First-principles data

formula & symmetry & case & functional & result \\
\hline
monoclinic Cu2B2S2TeSe & C2, No. 5 & - & MACE-MPA-0 (machine-learned potential) & formation energy -0.09 eV per atom \\
monoclinic NbW2Mo4 & C2/m, No. 12 & under 4 GPa & r²SCAN & density of states within about 0.2 eV of the Fermi level 0.450 states/eV per atom \\